Computed values

We ran r²SCAN ΔSCF on a Hf atom (bonded to 6 O at 2.01 to 2.30 Å and 1 N at 2.26 Å; bonded to the added N; 2.7 Å into the monoclinic HfO2(010) from the electrode's outer plane) at interstitial N (1.7 Å into the monoclinic HfO2(010) from the electrode's outer plane) in a stack of (010)-oriented monoclinic HfO2 between (110)-oriented tungsten electrodes with an additional 5.6 oxygen atoms per square nanometre (remark: atoms' shifts narrowly missed their lab check; one small model of the interface; atoms move off their sites; a final state screened by an electron from the metal, up to 1 eV under the poorly screened one; the oxide's binding energies are probably too high) and found that its difference of the Hf 4f binding energy from that of gaseous HfF4 (the solid's counted from the Fermi level, and the gas's from the vacuum level) is -9.28 eV.

When monoclinic Hf0.5Zr0.5O2, space group P21/c, with Te substituted on 6.25% of the cation sublattice (fully relaxed Hf15Zr15Te2O64 supercell, one special quasi-random structure) is calculated with r²SCAN+rVV10, the effective coordination number of O is 3.4 and the mean bond length of O is 2.134 Å.

We ran r²SCAN+rVV10 on amorphous InGaZnO4 bearing 6.9 OH per nm², with adsorbed GeH4 (molecularly adsorbed at 0.86 per nm²) (remark: one small patch, and a learned potential made the glass; the surface is metastable, as it has a lower form) and found that its net Bader charge on the adsorbate is 0.02 e and its vacuum level shift on adsorption is -0.04 eV.

We ran DFT (r2SCAN) on H interstitial near the Si(001) interface with Al2O3 (0.2 Å into the Si from interface 2, the lower (001) face of Si against Al2O3, bonded to 1 O at charge +1, bonded to 1 Si at charge -1, Fermi level at the VBM of Si, against H2 molecules) (remark: one site in one model; not converged with the cell's size; its depth differs with its charge; not checked against measurements) and found that its formation energy (charge +1) is 0.56 eV.

When a metal with a share of the trapped electrons at an O vacancy holding one H (charge -1; with two electrons trapped on metals) in amorphous ternary oxide containing gallium and zinc in a mole ratio of 1 to 5 is calculated with HSE06 ΔSCF on r²SCAN geometries (remark: not checked against measurements; a learned potential made the glass; without the cell's charged background, about 0.2 eV higher per unit of positive charge; some sites may ionize in a larger cell; most sites are probably less stable than at charge +1), the core-level Zn 2p binding-energy shift (relative to its element's mean in the defect-free film, mean over 9 sites where that is Zn) is -0.11 eV, the core-level Zn 2p binding-energy shift (relative to its element's mean in the defect-free film, lowest of 9 sites where that is Zn) is -0.70 eV and the core-level Zn 2p binding-energy shift (relative to its element's mean in the defect-free film, highest of 9 sites where that is Zn) is 0.54 eV.

When platinum at the gallium position in alpha-Ga2O3 [#167] is calculated with r²SCAN with HSE06 band edges (remark: a further charge may be stable), the highest stable charge is 2 e and the lowest stable charge is 0.00 e.

When gaseous ReOF5 (name: pentafluorooxorhenium) is calculated with ωB97M-V//ωB97X-D3(BJ) (remark: not checked against measurements), the vertical ionization energy is 14.55 eV, the adiabatic ionization energy is 12.89 eV, the vertical electron affinity is 4.30 eV, the adiabatic electron affinity is 4.68 eV and the anion vertical detachment energy is 5.15 eV.

When the reaction HfI4 → HfI3* + I* at a full inhibitor layer of 3-hexyne (bound by hexyne → C6H9* + ½ H2; 2.7 per nm²), less one molecule per cell, on clean Cu(111) (surface cell area 1.48 nm²) is calculated with r²SCAN+rVV10 (remark: the inhibitors move aside, over an unknown barrier), the reacting Hf-I distance at the transition state is 3.71 Å and the reacting I-Cu distance at the transition state is 2.90 Å.

When the reaction N-H* + MoOF4 → N-MoOF3* + HF at a full inhibitor layer of acetic acid (bound by AcOH + NH2* → C2H3O2* + NH3; 4.3 per nm²), less one molecule per cell, on amorphous Si3N4 with 4.3 NH2 and 4.3 NH per 100 Å² of surface (surface cell area 1.16 nm², p = 10 Pa) is calculated with transition-state theory on r²SCAN+rVV10 (remark: not checked against measurements; its edge-sharing tetrahedra may be unusually reactive; one patch of a glass that a learned potential made; the slab has a lower form; with estimated vibrations), the Arrhenius activation energy of the reaction from the adsorbed state (400 °C) is 1.12 eV, the log10 of the prefactor of the reaction from the adsorbed state in s⁻¹ (400 °C) is 13.2, the log10 of the rate constant of the reaction from the adsorbed state in s⁻¹ (400 °C) is 4.9, the log10 of the reverse rate constant in s⁻¹ (400 °C) is 7.4, the Arrhenius activation energy of desorption of the gaseous product (400 °C) is 0.52 eV and the log10 of the prefactor of desorption of the gaseous product in s⁻¹ (400 °C) is 14.2.

When the gas-phase dissociative ionization e⁻ + ReO3H → ReO3 + H⁺ + 2 e⁻ is calculated with r²SCAN-D4//ωB97X-D3(BJ) (remark: not checked against measurements), the thermochemical threshold energy at 0 K is 17.06 eV.

When zinc blende AlN with Ca on 16.7% of the cation sites and Hf on 16.7% of the cation sites (stress-free, one quasi-random Al32Ca8Hf8N48 cell) is calculated with r²SCAN+rVV10, the volume per cation site is 24.27 Å³.

When the gas-phase ligand exchange Zn(C2H5)2 + Si2H6 → ZnH(C2H5) + CH3CH2SiH2SiH3 is calculated with transition-state theory with Eckart tunneling on ωB97M-V//ωB97X-D3(BJ) (remark: not checked against measurements), the log10 of the reaction probability per collision (100 °C, high-pressure limit) is -23.5, the log10 of the reaction probability per collision (200 °C, high-pressure limit) is -19.8, the log10 of the reaction probability per collision (300 °C, high-pressure limit) is -17.3 and the log10 of the reaction probability per collision (400 °C, high-pressure limit) is -15.6.

We ran r²SCAN on HSE06 geometries on the phosphorus self-interstitial in zinc-blende GaP [#216] (charge 0, spin 1/2, about Cs symmetry, nucleus: Ga with 4 P at 2.24 to 2.40 Å, 2.24 Å from the atom with the most spin) (remark: the isotropic part lacks core polarization; in a test radical the isotropic part was over 25% off the all-electron value) and found that its isotropic ⁶⁹Ga hyperfine coupling a is -44.0 MHz and its axial ⁶⁹Ga hyperfine coupling b (A∥ = a + 2b) is -3.67 MHz.

When a free-standing HfO2 slab (parent phase: polar orthorhombic Pca21, orientation: (001), cation layers: 6) (polar axis c, 1×2 cell, with 2 × (OH⁻ added on the positive face and H⁺ added on the negative face), doped with 1 Ce for Hf per 52 Å² cell, dopants in the middle layers) is calculated with PBEsol on r²SCAN+rVV10 geometries (remark: not checked against measurements; includes a lasting rearrangement of the host), the solution energy (taking up fluorite CeO2 and giving off monoclinic HfO2) is 0.457 eV per Ce.

We ran hybrid DFT (HSE06) on Cu on Si's site in alpha-quartz SiO2 [P3221] (net spin 3 μB at charge 0 and 2 μB at charge -1) (remark: such values missed their lab check) and found that its emission width at 0 K (electron capture at charge 0) is 0.56 eV and its emission width at 0 K (hole capture at charge -1) is 0.54 eV.

When gaseous NbH (name: niobium monohydride) is calculated with ωB97M-V//ωB97X-D3(BJ) (remark: not checked against measurements; a ground state's spin is unsure), the adiabatic electron affinity is 0.72 eV and the anion vertical detachment energy is 0.72 eV.